BaMg₅Ag₂ (space group Immm) by r2SCAN meta-GGA -> ρ × λ (worst axis) 17.5 ×10⁻¹⁶ Ω m²
NiPdCu3 (space group P-1) by r2SCAN meta-GGA -> ρ × λ (worst axis) 18.0 ×10⁻¹⁶ Ω m²
Ca₃Pt₂As₄ (space group C2/m) by r2SCAN meta-GGA -> ρ × λ (worst axis) 75.9 ×10⁻¹⁶ Ω m²
MgAu₆Zn₈ (space group R3̄) by r2SCAN meta-GGA -> ρ × λ (worst axis) 12.4 ×10⁻¹⁶ Ω m²
Ca5MnPb3 (space group P63/mcm) by r2SCAN meta-GGA -> ρ × λ (worst axis) 68.9 ×10⁻¹⁶ Ω m²
Sr3CuAu3 (space group C2/m) by r2SCAN meta-GGA -> ρ × λ (worst axis) 29.4 ×10⁻¹⁶ Ω m²
La₂Sn₃Bi₃ (space group Pmmm) by r2SCAN+rVV10 -> ρ × λ (worst axis) 12.1 ×10⁻¹⁶ Ω m²
BaMg₄Ge₂ (space group P4₂/mnm) by r2SCAN meta-GGA -> ρ × λ (worst axis) 31.7 ×10⁻¹⁶ Ω m²